Computed values

crystal & system & functional & remark & transition level above valence band of In0.5Ga0.5As (-1/-3) [eV] & transition level above valence band of In0.5Ga0.5As (-2/-3) [eV] \\
\hline
As vacancy near where Al$_{2}$O$_{3}$ meets the cation-terminated (001) face of In$_{0.5}$Ga$_{0.5}$As & 7.9 Å from interface 1 into the In$_{0.5}$Ga$_{0.5}$As, whose upper (001) face is cation-terminated and abuts Al$_{2}$O$_{3}$ & TASK & one site in one model; one charge is only metastable; the defect moves or rebonds away from this site; the same calculation in HSE06 missed its lab check & 0.98 & 0.90 \\